With optB88-vdW//rev-vdW-DF2, we obtain for the reaction Ru(dmpd)* → Ru(CH3C(CH)CHC(CH2)CH3)* + H* on Ru(10-15) (dmpd: 2,4-dimethylpentadienyl) (remark: the same calculation in rev-vdW-DF2 missed its lab check) an E$_{TS}$ − E$_{IS}$, with the adsorbed reactant as initial state of 0.97 eV.
Calculations on the reaction O-H* + TaCl5 → O-TaCl4* + HCl on SiOCH, modeled as methylated amorphous SiO$_2$ with 2.8 Si-CH$_3$ and 1.4 OH per nm² (in-plane cell area 1.45 nm², pressure of the gas 10 Pa) with transition-state theory on optB88-vdW//r²SCAN+rVV10 (remark: r2SCAN+rVV10 missed its lab check on sticking probabilities; one patch of a glass that a learned potential made; the slab may have a lower form) yield an Arrhenius parameter E$_a$ for the rate constant from the adsorbed state at 250 °C of 0.45 eV, a lg(k/s⁻¹) for the reaction starting from the adsorbed state, 250 °C of 8.4, a log10 of the reverse rate constant in s⁻¹ at 250 °C of 9.5 and a log10 of the fraction of impinging molecules that react at 250 °C of -0.6.
Calculations on a vacancy on an O site in an Mo(110)/a-SiO$_2$/Mo(110) stack enriched by 1.8 O atoms per square nanometre (at interface 1, 1.7 Å away from the last atomic plane of the electrode, bonded to 2×Mo and 1×Si, 8.9×10¹³ cm⁻²) with DFT-r2SCAN (remark: one site in one model; only metastable here; includes a wider rearrangement of the stack; not checked against measurements) yield an E$_{form}$ (E$_F$ = electrode Fermi level, μ referenced to molecular O$_2$) of 4.49 eV, a reaction energy for O scavenging from this site by the electrode, interstitial incorporation in its interior (negative = exothermic) of 3.52 eV and a reaction energy for moving this site's oxygen atom to the nearer interface (negative = exothermic) of 0.36 eV.
With rev-vdW-DF2//r²SCAN+rVV10, we obtain for the etch step (*Si)2(*SiF)SiF + HF(g) → (*Si)(*SiF)SiF2 + *SiH (HF breaking the Si-Si back bond; biaxially strained by -2%) on fluorine-passivated Si(100)-2×1 surface with one fluorine atom on each dimer atom (lateral cell size: 1.14 nm²) (remark: r2SCAN+rVV10 missed its lab check on barriers) an activation barrier relative to the adsorbed reactants of 1.50 eV, a TS energy relative to isolated reactants of 1.16 eV, a reverse barrier of 1.76 eV and an overall activation energy (maximum energy increase from any state to any subsequent state) of 1.50 eV.
With LAK with a full core hole on r²SCAN geometries, we obtain for an O atom (neighbours Zn at 1.89 Å (which has 3 O), Ga at 1.92 Å (4 O), Ga at 2.13 Å (5 O), In at 2.22 Å (5 O); 1.81 Å from the defect) at an O vacancy (charge +2; the missing O was bonded to 1 In, 1 Ga and 2 Zn; nearest metals Zn at 2.0 Å, Ga at 2.1 Å, Zn at 2.1 Å, In at 2.9 Å and Zn at 3.1 Å) in amorphous InGaZnO4 of low density (4.75 g/cm³) (1 eV broadening, energy scale calibrated to ZnO's measured peak) (remark: not checked against measurements; a learned potential made the glass) an O K-edge σ$_{abs}$ at peak 1 of 5 of 1.19 Mb, a σ$_{abs}$ at O K-edge peak 2 of 5 of 0.73 Mb, an O K-edge XAS peak height (absolute cross section, 3rd of 5 peaks) of 0.74 Mb, a σ$_{peak}$ (O K-edge, peak 4 of 5) of 0.70 Mb and a σ$_{peak}$ (O K-edge, peak 5 of 5) of 0.46 Mb.
Calculations on the N PKA in Si$_3$N$_4$ (one simulation in a 182-atom β-Si$_3$N$_4$ cell at 0 K, 24.8 eV transferred to an atom outside the threefold axes with 3 bonds to Si, momentum directed along [0.21 -0.78 0.57 1], 27° from the direction of a bonded neighbour, Si atom at forward distance 1.5 Å and lateral offset 0.8 Å) with PBEsol on r²SCAN geometries (remark: not checked against measurements) yield a total formation energy of the relaxed residual defects of 9.04 eV.
Calculations on the reaction CH2CH* + O* → C2H2* + OH* on Mo(111) with harmonic transition-state theory on RPBE//rev-vdW-DF2 yield a log10 of the forward rate constant in s⁻¹ at 200 °C, per site at unit coverages of 4.6, a log10 of the forward rate constant in s⁻¹ at 300 °C, per site at unit coverages of 6.1, a log10 of the forward rate constant in s⁻¹ at 400 °C, per site at unit coverages of 7.1 and a log10 of the reverse rate constant in s⁻¹ at 300 °C, per site at unit coverages of 4.2.
With r²SCAN+rVV10, we obtain for a surface N atom (bonded to H and 2 Hf, and to Si of the adsorbate; level with the adsorbate-free surface's top heavy atom) beside the adsorbed product of the step N-H* + SiMe3(NMe2) → N-SiMe3* + HNMe2 on HfO$_2$(001) (monoclinic, aminated, 3.8 bridging NH$_2$ + 3.8 bridging OH per nm²) (coverage 0.95 × 10¹⁴ cm⁻²) (remark: the surface is metastable, as it has a lower form; the product may have lower forms) a bonded N–H distance of 1.02 Å, a minimum N–Hf bond length of 2.20 Å, a distance from N to its farthest bonded Hf neighbor of 2.30 Å and a N–Si bond length to the adsorbate of 1.75 Å.
With PBE0-D3(BJ)//ωB97X-D3(BJ), we obtain for the gas-phase dissociative electron attachment e⁻ + Co(iPr-amd) → Co + iPr-amd⁻ (iPr-amd: N,N'-diisopropylacetamidinato) (remark: not checked against measurements) a thermochemical threshold at 0 K of 1.21 eV.
With harmonic transition-state theory on RPBE//rev-vdW-DF2, we obtain for the reaction Cu(C2H5)* + H* → Cu* + C2H6* on Al-terminated θ-CuAl2(001) (remark: the surface itself rearranges) a log10 of the reverse rate constant in s⁻¹ at 300 °C, per site at unit coverages of 2.7.